Task: estimate the HSE06 result for Ni₄LuAs₂ (P4₂/mnm) (r2SCAN-relaxed structure).
Answer: Fermi velocity averaged over the Fermi surface 4.05 ×10⁵ m/s

Task: estimate the r2SCAN result for AlNbRu₂ (Fm-3m) (r2SCAN-relaxed structure) (remark: its Fermi surface is small, so slight doping could change this greatly; it has a gap, or nearly one, in some functional, so may be no metal).
Answer: Fermi velocity averaged over the Fermi surface 3.61 ×10⁵ m/s

Q: What does r2SCAN give for Nb3Sb (Pm-3n) (r2SCAN structure)?
A: The Fermi velocity averaged over the Fermi surface is 3.68 ×10⁵ m/s.

Task: estimate the PBEsol result for Pd₂BiO₄ (P-1) (r²SCAN geometry, a < b < c setting) (remark: it has a gap, or nearly one, in some functional, so may be no metal).
Answer: Fermi velocity averaged over the Fermi surface 1.97 ×10⁵ m/s

Task: estimate the LAK result for Re₃P₄ (C2/m) (r2SCAN-relaxed structure, b < c < a).
Answer: Fermi velocity averaged over the Fermi surface 4.66 ×10⁵ m/s

Task: estimate the PBEsol result for GaNi₂Lu₆ (Immm) (r²SCAN geometry, a < b < c setting).
Answer: Fermi velocity averaged over the Fermi surface 2.09 ×10⁵ m/s

Q: What does HSE06 give for L12 ZrIr3 (Pm-3m) (r2SCAN structure)?
A: The Fermi velocity averaged over the Fermi surface is 7.93 ×10⁵ m/s.

Task: estimate the r²SCAN + spin-orbit coupling result for ReZrSi (P-62m) (r2SCAN-relaxed structure).
Answer: Fermi velocity averaged over the Fermi surface 3.50 ×10⁵ m/s

Task: estimate the HSE06 result for GaSrGe (P6₃/mmc) (r2SCAN-relaxed structure).
Answer: Fermi velocity averaged over the Fermi surface 5.59 ×10⁵ m/s

Task: estimate the r²SCAN + spin-orbit coupling result for NiLuC₂ (Amm2) (r²SCAN geometry, a < b < c setting) (remark: the lattice has imaginary phonons at 295 K in one or more functionals).
Answer: Fermi velocity averaged over the Fermi surface 4.94 ×10⁵ m/s

Task: estimate the PBEsol result for lanthanum diiodide (I4/mmm) (r2SCAN-relaxed structure) (remark: without dispersion, so weakly bound layers or chains may lie too far apart).
Answer: Fermi velocity averaged over the Fermi surface 4.36 ×10⁵ m/s

Task: estimate the PBEsol result for Bi₃Sr (Pm-3m) (r2SCAN-relaxed structure) (remark: without dispersion, so weakly bound layers or chains may lie too far apart).
Answer: Fermi velocity averaged over the Fermi surface 10.8 ×10⁵ m/s

Task: estimate the LAK result for Pt₂YSi₂ (P4/nmm) (r2SCAN-relaxed structure).
Answer: Fermi velocity averaged over the Fermi surface 6.44 ×10⁵ m/s

Task: estimate the HSE06 result for SrPd2Ge2 (I4/mmm) (r2SCAN structure).
Answer: Fermi velocity averaged over the Fermi surface 7.91 ×10⁵ m/s

Task: estimate the LAK result for RuLuB₂ (Pnma) (after r2SCAN structural relaxation, unit cell with b < a < c).
Answer: Fermi velocity averaged over the Fermi surface 2.09 ×10⁵ m/s

Task: estimate the HSE06 result for PtSrGe₃ (I4mm) (r2SCAN-relaxed structure).
Answer: Fermi velocity averaged over the Fermi surface 9.02 ×10⁵ m/s

Q: What does r2SCAN give for TiP-type zirconium monoarsenide (P6₃/mmc) (r2SCAN-relaxed structure)?
A: The Fermi velocity averaged over the Fermi surface is 4.82 ×10⁵ m/s.

Task: estimate the PBEsol result for Nb₃SnS₆ (P6₃22) (r2SCAN-relaxed structure).
Answer: Fermi velocity averaged over the Fermi surface 3.71 ×10⁵ m/s

Task: estimate the r²SCAN + spin-orbit coupling result for CuHf₂Sb₃ (P-4m2) (r2SCAN-relaxed structure).
Answer: Fermi velocity averaged over the Fermi surface 5.50 ×10⁵ m/s

Q: What does r2SCAN give for Pt₅La (P6/mmm) (r2SCAN-relaxed structure)?
A: The Fermi velocity averaged over the Fermi surface is 5.47 ×10⁵ m/s.

Task: estimate the HSE06 result for face-centered cubic metallic lead (r2SCAN-relaxed structure).
Answer: Fermi velocity averaged over the Fermi surface 16.0 ×10⁵ m/s

Task: estimate the LAK result for bcc tungsten (r2SCAN-relaxed structure).
Answer: Fermi velocity averaged over the Fermi surface 10.5 ×10⁵ m/s

Task: estimate the LAK result for Zn₅Sr (P6/mmm) (r2SCAN-relaxed structure).
Answer: Fermi velocity averaged over the Fermi surface 9.23 ×10⁵ m/s

Task: estimate the HSE06 result for LuB₂C₂ (P4/mbm) (r2SCAN-relaxed structure).
Answer: Fermi velocity averaged over the Fermi surface 9.85 ×10⁵ m/s

Q: What does r²SCAN + spin-orbit coupling give for hafnium silicon telluride (P4/nmm) (r2SCAN-relaxed structure) (remark: without dispersion, so weakly bound layers or chains may lie too far apart)?
A: The Fermi velocity averaged over the Fermi surface is 7.52 ×10⁵ m/s.

Task: estimate the HSE06 result for Ir₃YB₂ (P6/mmm) (r2SCAN-relaxed structure).
Answer: Fermi velocity averaged over the Fermi surface 6.82 ×10⁵ m/s

Task: estimate the HSE06 result for LaMg4Cu (P-62m) (r2SCAN structure).
Answer: Fermi velocity averaged over the Fermi surface 4.93 ×10⁵ m/s

Q: What does r²SCAN + spin-orbit coupling give for PtScSi (Pnma) (after r2SCAN structural relaxation, unit cell with b < a < c)?
A: The Fermi velocity averaged over the Fermi surface is 4.96 ×10⁵ m/s.

Task: estimate the PBEsol result for A15 IrNb₃ (r2SCAN-relaxed structure).
Answer: Fermi velocity averaged over the Fermi surface 4.19 ×10⁵ m/s

Q: What does LAK give for platinum digermanide (Pnnm) (structure optimized with r2SCAN, axes chosen so that b > a > c)?
A: The Fermi velocity averaged over the Fermi surface is 6.45 ×10⁵ m/s.

Task: estimate the r2SCAN result for AlYGe (Cmcm) (r2SCAN-relaxed structure, a < c < b).
Answer: Fermi velocity averaged over the Fermi surface 7.54 ×10⁵ m/s

Q: What does LAK give for Al₂Fe₃Si₄ (Cmcm) (r2SCAN-relaxed structure, a < c < b)?
A: The Fermi velocity averaged over the Fermi surface is 5.57 ×10⁵ m/s.